| compound | case | theory | net moment [μB per atom] |
|---|---|---|---|
| CdI2-type vanadium ditelluride | +1% uniaxial strain along [0001] | r²SCAN+rVV10 | 0.43 |